DFT results

We ran r²SCAN+U on TlAgPuCl5 [C2/c] and found that its net moment is 0.6 μB per atom.